At the r2SCAN+rVV10 level, Tl3InBr6 (P42/m) shows a 6s orbital population per Tl atom (occupied states) of 1.9, an occupied Tl 6s band center relative to the valence band maximum of -3.29 eV, a 6p orbital population per Tl atom (occupied states) of 0.8, a 5s orbital population per In atom (occupied states) of 0.9, an occupied In 5s band center relative to the valence band maximum of -5.79 eV and a 5p orbital population per In atom (occupied states) of 1.5.